r²SCAN gives orthorhombic TiRuSi(110) (#46) a surface energy per unit area of 2.56 J/m2.

r²SCAN gives orthorhombic Pd$_{2}$PtCd(001) (#65) a surface energy per unit area of 1.53 J/m2.

r²SCAN gives monoclinic Y$_{2}$Ta$_{3}$Ge$_{4}$(100) (#14) a surface energy per unit area of 1.45 J/m2.

r²SCAN predicts that the (001) surface of Ag2MgSiSe4 (I-42m) (remark: may be polar) has a surface energy per unit area of 1.01 J/m2.

r²SCAN+rVV10 gives orthorhombic TlMgCl$_{3}$(120) (#62) a surface energy per unit area of 0.40 J/m2.

r²SCAN gives triclinic Cd$_{15}$Be$_{8}$NbO$_{24}$(101) (#1) a surface energy per unit area of 0.68 J/m2.

r²SCAN gives orthorhombic Ca$_{3}$Ni$_{2}$Sn$_{3}$(041) (#63) (NSP calculation) a surface energy per unit area of 0.71 J/m2.

r²SCAN gives olivine-type Mn$_{2}$SiS$_{4}$(121) a surface energy per unit area of 0.48 J/m2.

r²SCAN predicts that monoclinic Sc$_{2}$GeO$_{5}$(20$\bar{1}$) (#15) has a surface energy per unit area of 1.12 J/m2.

r²SCAN gives tetragonal Ta$_{5}$Nb$_{2}$(110) (#139) a surface energy per unit area of 2.47 J/m2.

r²SCAN predicts that triclinic Be$_{8}$Sn$_{7}$GeAs$_{12}$P$_{4}$(12$\bar{1}$) (#1) has a surface energy per unit area of 0.91 J/m2.

r²SCAN+rVV10 predicts that the (001) surface of Bi7Ge8NbTe20 (Cm) has a surface energy per unit area of 0.16 J/m2.

r²SCAN predicts that orthorhombic YFe$_{6}$Ga$_{6}$(010) (#71) has a surface energy per unit area of 1.60 J/m2.

r²SCAN gives orthorhombic CaTiO$_{3}$(120) (#62) a surface energy per unit area of 1.26 J/m2.

r²SCAN predicts that the (221) surface of B2 TiOs (Pm-3m) has a surface energy per unit area of 3.47 J/m2.

r²SCAN+D4 gives anti-CdCl2-type Y$_{2}$C(10$\bar{1}$7) a surface energy per unit area of 1.08 J/m2.

r²SCAN+rVV10 predicts that tetragonal CaTlBi$_{2}$(100) (#123) has a surface energy per unit area of 0.51 J/m2.

RPBE predicts that orthorhombic PtAg$_{2}$S(530) (#63) has a surface energy per unit area of 0.36 J/m2.

r²SCAN predicts that the (230) surface of Li3AsO4 (Pmn21) has a surface energy per unit area of 0.57 J/m2.

r²SCAN gives the (111) surface of Y2Zn3 (Cmcm) (remark: perhaps lowered by a distortion) a surface energy per unit area of 1.12 J/m2.

r²SCAN predicts that orthorhombic Sc$_{5}$Se$_{3}$(011) (#62) has a surface energy per unit area of 0.68 J/m2.

r²SCAN predicts that the (201) surface of MgTi3N4 (Cmmm) has a surface energy per unit area of 1.40 J/m2.

r²SCAN predicts that hexagonal Ni$_{2}$ZrGe(10$\bar{1}$3) (#194) has a surface energy per unit area of 2.02 J/m2.

r²SCAN gives orthorhombic TbPdGe(010) (#44) a surface energy per unit area of 1.49 J/m2.